compound	space group	theory	result
Hf3ZrN4	Pm-3m	r2SCAN, from the Fermi surface	average plasma frequency ω_p 8.91 eV
orthorhombic RhH3 (010) surface	Cmcm, no. 63	r2SCAN+rVV10	surface energy 0.21 J/m^2